## GaGe2Sb (I-42d, tetragonal)
r²SCAN+rVV10 results
formation energy: 0.01 eV per atom